Calculated properties

With PBEsol ΔSCF on r2SCAN geometries, we obtain for $\mathrm{Ga_{Zn}}$ in ZnO (charge +1, atom: O with 1 Ga at 1.87 Å and 3 Zn at 2.03 to 2.04 Å, 1.9 Å from the defect) (remark: such values missed their lab check) an E$_{B}$(O 1s) − E$_{B}$(O 1s, perfect crystal) of 0.96 eV.

Calculations on an O atom (neighbours Zn at 1.95 Å (which has 4 O), In at 2.07 Å (5 O), In at 2.08 Å (4 O); 2.57 Å from the defect) at an O vacancy holding two H (charge 0; as two H on metals; the missing O was bonded to 2 In, 1 Ga and 1 Zn; nearest metals Ga at 1.7 Å, Zn at 2.0 Å, In at 2.2 Å, In at 2.6 Å and Zn at 3.3 Å) in amorphous InGaZnO$_{4}$ generated with a cooling rate of 3 K/ps with HSE06 ΔSCF on r2SCAN geometries (remark: not checked against measurements; a learned potential made the glass) yield a ΔBE(O 1s) relative to the O mean in the defect-free film of 0.11 eV.

Calculations on an O atom (in Cl3MoO; bonded to Mo, and to Cu of the surface) of reacted MoOCl4 (split into Cl3MoO (on Cu) and Cl (on Cu)) on pristine copper (111) substrate (surface coverage 1.14 nm⁻²) with PBEsol ΔSCF on r2SCAN+rVV10 geometries (remark: not checked against measurements; other products may be lower) yield a chemical shift of the oxygen 1s binding energy relative to oxygen bonded to molybdenum in MoOCl$_{4}$ vapour, corrected by adding the work function of the adsorbate-free surface of -3.37 eV.

With PBEsol ΔSCF on r2SCAN+rVV10 geometries, we obtain for an O atom (in ClMoO2; bonded to Mo, and to La of the surface; one of 2 alike) of the adsorbed product of the step MoO2Cl2 → MoO2Cl* + Cl* on clean (0001) surface of hexagonal La$_{2}$O$_{3}$ (surface coverage 0.83 nm⁻²) (remark: not checked against measurements; the product may have lower forms; a little less sure, as it converged slowly) a ΔE$_{B}$(O 1s) relative to Mo-bonded O in MoO$_{2}$Cl$_{2}$ gas of -4.01 eV.

Calculations on an O atom (bonded to Ru, and to Si of the surface; one of 3 alike) of intact adsorbed RuO4 on clean NiSi(010) (Pnma setting, b the shortest axis) (surface coverage 0.89 nm⁻²) with PBEsol ΔSCF on r2SCAN+rVV10 geometries (remark: not checked against measurements; the thin slab distorts; the surface is metastable, as it has a lower form; partly dissociated, with a bond stretched by over 18%; at best metastable, as a reacted form is lower) yield a chemical shift of the oxygen 1s binding energy relative to oxygen bonded to ruthenium in RuO$_{4}$ vapour, corrected by adding the work function of the adsorbate-free surface of -5.13 eV.

With LAK ΔSCF on r2SCAN geometries, we obtain for an O atom (neighbours In at 2.12 Å (which has 5 O), In at 2.15 Å (6 O), In at 2.39 Å (6 O), In at 2.40 Å (6 O)) in amorphous oxide of In and Zn in the atomic ratio 2:1 (non-defective cell, melt-quench realization 2) (remark: not checked against measurements; a learned potential made the glass) a ΔBE(O 1s) relative to the O mean in the defect-free film of 0.39 eV.

With HSE06 ΔSCF on r2SCAN geometries, we obtain for the O atom (of those within 4 Å) whose 1s level changes most at interstitial H (charge -1) in amorphous oxide of In and Ga in the atomic ratio 1:1 (remark: not checked against measurements; a learned potential made the glass; without the cell's charged background, about 0.2 eV higher per unit of positive charge; some sites include a lasting rearrangement of the glass; most sites probably have a lower form) a ΔE$_{B}$(O 1s) relative to the O average in the defect-free film (mean of 16 sites) of -0.20 eV, a ΔBE(O 1s) relative to the O mean in the defect-free film (min of 16 sites) of -0.80 eV, an O 1s BE shift vs. the defect-free film's O mean (highest of 16 sites) of 0.59 eV, a mean O 1s binding-energy shift of the 5 sites coordinated by 2 In and 1 Ga, referenced to the mean for O in the defect-free film of -0.43 eV and a mean O 1s binding-energy shift of the 6 sites coordinated by 1 In and 2 Ga, referenced to the mean for O in the defect-free film of -0.02 eV.

With LAK ΔSCF on r2SCAN geometries, we obtain for an O atom (neighbours Ga at 1.86 Å (which has 4 O), Ga at 1.98 Å (4 O), Zn at 2.06 Å (4 O), Zn at 2.08 Å (4 O); 3.01 Å from the defect) at an O vacancy (charge 0; the missing O was bonded to 2 Ga and 1 Zn; nearest metals Ga at 1.3 Å, Ga at 1.7 Å, Zn at 2.3 Å, Ga at 3.1 Å and Zn at 3.1 Å) in a-InGaZnO (In:Ga:Zn = 1:3:6) (remark: not checked against measurements; a learned potential made the glass) a ΔBE(O 1s) relative to the O mean in the defect-free film of 1.29 eV.

With HSE06 ΔSCF on r2SCAN geometries, we obtain for an O atom (neighbours Ga at 1.90 Å (which has 5 O), Ga at 1.91 Å (3 O), Zn at 1.95 Å (4 O); 2.38 Å from the defect) at an O vacancy holding one H (charge -1; as H on metal; the missing O was bonded to 2 Ga and 1 Zn; nearest metals Ga at 1.4 Å, Zn at 1.5 Å, Ga at 2.1 Å, Zn at 3.1 Å and Ga at 3.3 Å) in amorphous oxide of Ga and Zn in the atomic ratio 2:1 (remark: not checked against measurements; a learned potential made the glass; metals trap two of the electrons, and in HSE06 such forms are almost never as stable as charge +1; without the cell's charged background, about 0.2 eV higher per unit of positive charge) a ΔBE(O 1s) relative to the O mean in the defect-free film of -0.87 eV.

Calculations on an O atom (bonded to C; accepting 2 H bonds from O) of intact adsorbed CF3COOH on hydroxyl-covered (0001) face of alpha-Al$_{2}$O$_{3}$ bearing 15.3 bridged OH groups per square nanometre (surface coverage 0.73 nm⁻²) with PBEsol ΔSCF on r2SCAN+rVV10 geometries (remark: not checked against measurements; partly dissociated, with a bond stretched by over 18%) yield a ΔE$_{B}$(O 1s) relative to C-bonded O in CF$_{3}$COOH gas of -2.76 eV.

With HSE06 ΔSCF on r2SCAN geometries, we obtain for an O atom (neighbours Ga at 1.94 Å (which has 4 O), Zn at 2.06 Å (5 O), In at 2.07 Å (6 O), In at 2.23 Å (5 O)) in a-InGaZnO (In:Ga:Zn = 2:1:1) (non-defective cell, melt-quench realization 4) (remark: not checked against measurements; a learned potential made the glass) a ΔBE(O 1s) relative to the O mean in the defect-free film of 0.14 eV.

With r2SCAN ΔSCF on HSE06 geometries, we obtain for an O atom (bonded to 2 Ga at 1.88 to 1.98 Å and 1 Zn at 1.97 Å; 2.9 Å from the defect's centre; 2.6 Å into the amorphous InGaZnO4 from the interface) at a Ga vacancy with added 2 H (charge -1; 2.0 Å into the amorphous InGaZnO4 from the interface) in a stack of amorphous Al2O3 on amorphous InGaZnO4 (remark: atoms' shifts narrowly missed their lab check; one small model of the interface; includes a wider rearrangement of the stack; a lower structure may be missing) an O 1s core-electron binding energy shift (ΔCEBE), zeroed at the interior average of the amorphous InGaZnO$_{4}$ film without the defect of -0.44 eV.

Calculations on the O atom (of those within 4 Å) whose 1s level changes most at an O vacancy (charge 0) in a-InGaZnO (In:Ga:Zn = 4:1:1) with LAK ΔSCF on r2SCAN geometries (remark: not checked against measurements; a learned potential made the glass; some sites may ionize in a larger cell; some sites aren't minima in HSE06; some sites include a lasting rearrangement of the glass) yield a ΔE$_{B}$(O 1s) relative to the O average in the defect-free film (mean of 12 sites) of 0.09 eV, a ΔBE(O 1s) relative to the O mean in the defect-free film (min of 12 sites) of -0.82 eV, an O 1s BE shift vs. the defect-free film's O mean (highest of 12 sites) of 0.82 eV and a 1σ spread of the O 1s core-level binding-energy shift over 12 sites of 0.42 eV.

Calculations on the mean line of the regular O atoms inside the amorphous Al2O3 in a stack of amorphous HfO$_{2}$ film on amorphous Al$_{2}$O$_{3}$ with PBEsol ΔSCF on HSE06 geometries (remark: one small model of the interface; the band offset between the layers probably has the wrong sign) yield an E$_{B}$ − ⟨E$_{B}$⟩ for O 1s (average taken inside the amorphous HfO$_{2}$) of 0.76 eV.

With PBEsol ΔSCF on r2SCAN+rVV10 geometries, we obtain for an O atom (in Cl2MoO; bonded to Mo, and to 2 Co of the surface) of the adsorbed product of the step MoO2Cl2 → MoOCl2* + O* on pristine cobalt (0001) substrate (surface coverage 1.19 nm⁻²) (remark: not checked against measurements; the product may have lower forms) a chemical shift of the oxygen 1s binding energy relative to oxygen bonded to molybdenum in MoO$_{2}$Cl$_{2}$ vapour, corrected by adding the work function of the adsorbate-free surface of -2.47 eV.

With PBEsol ΔSCF on r2SCAN geometries, we obtain for an O atom (bonded to 1 Mo at 2.02 Å and 2 Hf at 2.04 to 2.05 Å; 1.9 Å into the monoclinic HfO2(010) from the electrode's outer plane) in a stack of Mo(110)/m-HfO$_{2}$(010)/Mo(110) MIM structure with 5.6 added oxygen atoms per nm² (remark: atoms' shifts narrowly missed their lab check; one small model of the interface; the shift's zero is unsure by a few tenths of an eV) an O 1s binding energy shift relative to the average in monoclinic HfO$_{2}$(010) at 3 to 5.5 Å from the metal of -0.51 eV, an O 1s core-level shift in the initial-state approximation, relative to the average for atoms 3 to 5.5 Å from the metal in monoclinic HfO$_{2}$(010) of -0.05 eV and a ΔBE_final-state(O 1s) (reference: mean line in m-HfO$_{2}$(010), 3–5.5 Å from the metal) of -0.46 eV.

Calculations on an O atom (of a hydroxyl; neighbours In at 2.16 Å (which has 6 O), In at 2.20 Å (5 O), Ga at 2.26 Å (6 O); H at 0.989 Å; 0.99 Å from the defect) at interstitial H (charge +1; as a hydroxyl; nearest metals Ga at 2.3 Å, In at 2.5 Å, In at 2.5 Å, Ga at 2.7 Å and Ga at 2.9 Å) in amorphous oxide of In and Ga in the atomic ratio 1:2 with r2SCAN ΔSCF (remark: a learned potential made the glass; without the cell's charged background, about 0.2 eV higher per unit of positive charge) yield a ΔBE(O 1s) relative to the O mean in the defect-free film of 1.20 eV.

With r2SCAN ΔSCF on HSE06 geometries, we obtain for an O atom (bonded to 2 Si at 1.65 Å with an angle of 116°; 3.9 Å from the defect's centre; 4.2 Å into the amorphous SiO2 from the interface) at a Si dangling bond (backed by three C) with added F (charge 0; 0.5 Å into the amorphous SiO2 from the interface) in a stack of SiO2 on 4H-SiC(1-100) (remark: atoms' shifts narrowly missed their lab check; one small model of the interface) an O 1s core-electron binding energy shift (ΔCEBE), zeroed at the interior average of the amorphous SiO$_{2}$ film without the defect of -0.22 eV.

With r2SCAN ΔSCF, we obtain for an O atom (bonded to 1 Al at 2.14 Å, 2 Ti at 2.19 to 2.42 Å and 2 Hf at 2.20 to 2.32 Å; bonded to the added Al; 1.4 Å outside the electrode's outer plane that the polarization points towards) at Al on Ti's site (in the electrode's outer plane that the polarization points towards) in a stack of o-phase Hf$_{0.5}$Zr$_{0.5}$O$_{2}$ MIM stack (TiN(111) electrodes, O excess of 5.6 atoms nm⁻²) (remark: atoms' shifts narrowly missed their lab check; one small model of the interface; the oxide has a head-to-head domain wall; the shift's zero is unsure by a few tenths of an eV) a core-level O 1s binding-energy shift (relative to the mean line 3 to 5.5 Å from the metal in the orthorhombic Hf0.5Zr0.5O2 without the defect) of 0.13 eV.

Calculations on an O atom (bonded to 3 Al at 1.75 to 1.96 Å; 2.3 Å from the defect's centre; 5.4 Å into the amorphous Al2O3 from the interface) at an O vacancy (charge +2; 5.2 Å into the amorphous Al2O3 from the interface) in a stack of amorphous Al$_{2}$O$_{3}$ film on amorphous InGa$_{3}$Zn$_{2}$O$_{8}$ with r2SCAN ΔSCF on HSE06 geometries (remark: atoms' shifts narrowly missed their lab check; one small model of the interface) yield a defect-induced shift in the O 1s binding energy of the same atom of 0.94 eV.

With HSE06 ΔSCF, we obtain for an O atom (bonded to 3 Si at 1.75 to 1.92 Å; 2.6 Å from the defect's centre; 1.6 Å into the Si from the interface) at interstitial H (charge +1; 0.4 Å into the amorphous SiO2 from the interface) in a stack of SiO2 on Si(001) under 1.5% biaxial tension (remark: atoms' shifts narrowly missed their lab check; one small model of the interface; includes a wider rearrangement of the stack) a defect-induced shift in the O 1s binding energy of the same atom of 2.08 eV.

With r2SCAN ΔSCF on HSE06 geometries, we obtain for an O atom (bonded to 2 Si at 1.62 to 1.64 Å with an angle of 145°; 1.1 Å into the amorphous Al2SiO5 from the interface at the N face (000-1) of GaN) in a stack of (0001) GaN capped with Al$_{2}$SiO$_{5}$ (remark: atoms' shifts narrowly missed their lab check; one small model of the interface) an E$_{B}$ − ⟨E$_{B}$⟩ for O 1s (average taken inside the amorphous Al$_{2}$SiO$_{5}$) of 0.00 eV.

With r2SCAN ΔSCF, we obtain for an O atom (of a hydroxyl; neighbours Ga at 2.15 Å (which has 6 O), In at 2.26 Å (5 O), In at 2.40 Å (5 O); H at 0.998 Å; 1.0 Å from the defect) at interstitial H (charge -1; as a hydroxyl; nearest metals Ga at 2.4 Å, Zn at 2.6 Å, In at 2.7 Å, Ga at 2.8 Å and In at 2.9 Å) in amorphous In-Ga-Zn oxide (In:Ga:Zn = 3:2:1) (remark: a learned potential made the glass; it may ionize in a larger cell; metals trap two of the electrons, and in HSE06 such forms are almost never as stable as charge +1; without the cell's charged background, about 0.2 eV higher per unit of positive charge) a ΔBE(O 1s) relative to the O mean in the defect-free film of 0.97 eV.

With r2SCAN ΔSCF on HSE06 geometries, we obtain for an O atom (bonded to 1 Zn at 1.93 Å, 1 In at 2.08 Å and 1 Hf at 2.13 Å; 1.5 Å into the amorphous InGaZnO4 from the interface) in a stack of amorphous HfO$_{2}$ film on amorphous InGaZnO$_{4}$ (remark: atoms' shifts narrowly missed their lab check; one small model of the interface) an E$_{B}$ − ⟨E$_{B}$⟩ for O 1s (average taken inside the amorphous InGaZnO$_{4}$) of -0.93 eV.

Calculations on an O atom (neighbours In at 1.99 Å (which has 4 O), In at 2.05 Å (5 O), In at 2.13 Å (6 O); 2.01 Å from the defect) at an O vacancy (charge +2; the missing O was bonded to 3 In; nearest metals In at 2.2 Å, In at 2.3 Å, In at 2.3 Å, In at 3.6 Å and In at 3.6 Å) in amorphous oxide of In and Ga in the atomic ratio 3:1 with HSE06 ΔSCF on r2SCAN geometries (remark: not checked against measurements; a learned potential made the glass; without the cell's charged background, about 0.2 eV higher per unit of positive charge) yield a ΔBE(O 1s) relative to the O mean in the defect-free film of 0.25 eV.

With PBEsol ΔSCF on HSE06 geometries, we obtain for an O atom (bonded to 5 Y at 2.17 to 2.79 Å; 5.0 Å into the amorphous Y2O3 from the interface) in a stack of amorphous Y$_{2}$O$_{3}$ film on amorphous SiO$_{2}$ (remark: atoms' shifts narrowly missed their lab check; one small model of the interface) an E$_{B}$ − ⟨E$_{B}$⟩ for O 1s (average taken inside the amorphous Y$_{2}$O$_{3}$) of 0.28 eV, an O 1s binding-energy shift in the initial-state approximation, referenced to the mean line inside the amorphous Y$_{2}$O$_{3}$ layer of 0.31 eV and a screening contribution to the O 1s binding energy shift relative to the average in the amorphous Y$_{2}$O$_{3}$ interior of -0.03 eV.

Calculations on an O atom (bonded to 1 Al at 1.73 Å and 1 Ta at 1.85 Å with an angle of 129°; 1.9 Å into the amorphous Al2O3 from the electrode's outer plane) in a stack of TaN(001)/amorphous Al$_{2}$O$_{3}$/TaN(001) with an excess of 4.8 O atoms nm⁻² with r2SCAN ΔSCF (remark: atoms' shifts narrowly missed their lab check; one small model of the interface; the stack has a lower, rebuilt form; the shift's zero is unsure by a few tenths of an eV) yield an O 1s core-electron binding energy shift (ΔCEBE), zeroed at the mean for amorphous Al$_{2}$O$_{3}$ lying 3 to 5.5 Å from the metal of -1.56 eV.

With HSE06 ΔSCF on r2SCAN geometries, we obtain for an O atom (neighbours Zn at 1.89 Å (which has 4 O), In at 2.05 Å (5 O), In at 2.07 Å (6 O)) in a-InGaZnO (In:Ga:Zn = 2:2:1) (non-defective cell, melt-quench realization 2) (remark: not checked against measurements; a learned potential made the glass) a ΔBE(O 1s) relative to the O mean in the defect-free film of -0.76 eV.

With r2SCAN ΔSCF, we obtain for an O atom (neighbours Zn at 1.90 Å (which has 4 O), Zn at 1.97 Å (4 O), Zn at 1.98 Å (3 O), Zn at 1.99 Å (5 O); 3.06 Å from the defect) at an O vacancy holding one H (charge +1; as H on metal; the missing O was bonded to 4 Zn; nearest metals Zn at 2.0 Å, Zn at 2.0 Å, Zn at 2.0 Å, Zn at 3.0 Å and Zn at 3.4 Å) in amorphous In-Ga-Zn oxide (In:Ga:Zn = 1:1:4) (remark: not checked against measurements; a learned potential made the glass; without the cell's charged background, about 0.2 eV higher per unit of positive charge) a ΔBE(O 1s) relative to the O mean in the defect-free film of 0.49 eV.

Calculations on an O atom (neighbours In at 2.01 Å (which has 4 O), In at 2.17 Å (6 O), In at 2.30 Å (6 O), Zn at 2.32 Å (5 O); 2.28 Å from the defect) at an O vacancy (charge +2; the missing O was bonded to 2 In and 1 Zn; nearest metals Zn at 2.0 Å, In at 2.4 Å, In at 2.6 Å, In at 3.1 Å and Zn at 3.1 Å) in a-InGaZnO (In:Ga:Zn = 4:2:3) with r2SCAN ΔSCF (remark: not checked against measurements; a learned potential made the glass; without the cell's charged background, about 0.2 eV higher per unit of positive charge) yield a ΔBE(O 1s) relative to the O mean in the defect-free film of 0.13 eV.

Calculations on an O atom (in a molecule with no bond to the surface; bonded to C and Si; accepting an H bond from O; one of 4 alike) of intact adsorbed Si(OEt)4 on α-cristobalite SiO2(101) with 4.9 single silanols per nm² (coverage 0.61 per nm²) with HSE06 ΔSCF on r2SCAN+rVV10 geometries (remark: not checked against measurements) yield a shift in oxygen 1s binding energy from that of oxygen bonded to carbon and silicon in tetraethoxysilane vapour of 0.74 eV.

With HSE06 ΔSCF on r2SCAN geometries, we obtain for an O atom (neighbours Ga at 1.85 Å (which has 4 O), Ga at 1.88 Å (5 O), Zn at 2.02 Å (4 O)) in amorphous Ga-Zn oxide (Ga:Zn = 5:1) (defect-free, quenched sample 1) (remark: not checked against measurements; a learned potential made the glass) a ΔBE(O 1s) relative to the O mean in the defect-free film of -0.16 eV.